Simulation summary

At the r2SCAN+rVV10 level, Lu₂O₄Sn [Immm] shows a theoretical least direct gap of 1.24 eV. According to the RPA on formation and cohesion (on r2SCAN's orbitals), InSb has a formation energy by the RPA of -0.16 eV per atom and a cohesive energy by the RPA of 2.76 eV per atom. Measurements on it find a formation enthalpy of -29.3 kJ/mol (zincblende, 298 K) and a cohesive energy of 542 kJ/mol (heats of formation). At the DFT (r2SCAN) level, HfMn₃N₅Sr [R3m] (remark: the magnetic order is undecided) shows a magnetic moment of 0.00 μB per atom. At the DFT (r2SCAN) level, MnGeTe3 [C2/m] shows a shear modulus of 9 GPa and a Young's modulus of 25 GPa. At the r2SCAN+rVV10 level, Cu₃NbTe₄ [P3m1] shows a largest atomic moment of 1.09 μB, a magnetisation of 0.00 T, a size of the spin polarisation at Fermi level of 0.00 % and a lead of parallel spins over the best other order of -10 meV per magnetic atom. At the a learned potential, on a structure that the potential relaxed and DFT didn't level, AsLi₅O [P2₁/m] shows a volume by a learned potential, on a structure that it relaxed and DFT didn't of 12.11 Å³ per atom, a formation energy by a learned potential, on a structure that it relaxed and DFT didn't of -1.337 eV per atom and an energy above rivals by a learned potential, on a structure that it relaxed and DFT didn't of 33 meV per atom. At the DFT (r2SCAN) level, In₄O₁₂Sn₃ [R3] shows an electronic permittivity by r2SCAN of 4.52. At the DFT (r2SCAN) level, Ti2FeRu5B2 [P4/mbm] shows a largest atomic moment of 2.95 μB, a magnetisation of 0.00 T, a size of the spin polarisation at Fermi level of 0.00 % and a lead of parallel spins over the best other order of -43 meV per magnetic atom. According to hybrid DFT (HSE06), As₂O₆Sr [P-31m] has a theoretical band gap of 5.67 eV. At the DFT (r2SCAN) level, Ag₃Mg₃Sc₄ [P4/mmm] shows a density of 4.51 g/cm³, an energy above competing phases of 12 meV/atom, a cohesive energy of 3.15 eV/atom and a states at Fermi level of 0.59 per eV per atom. At the DFT (r2SCAN) level, LaMo₂N₆Y [P1] shows a formation energy of -1.08 eV per atom. According to DFT (r2SCAN), La3LuO6 [P21/c] has a volume of 15.9 Å³ per atom.